We ran r²SCAN on AgPt₂Ga (space group I4/mmm, no. 139) and found that its resistivity times mean free path, ρλ (in the basal plane) is 13.45 10⁻¹⁶ Ω m² and its resistivity times mean free path, ρλ (along c) is 8.213 10⁻¹⁶ Ω m².
When MnP-type palladium monosilicide (-1.2% uniaxial strain along [001]) is calculated with PET-OMat-S (machine-learned potential), the energy relative to the unstrained cell is 0.730 meV/atom and the uniaxial stress, positive in tension is -1.240 GPa.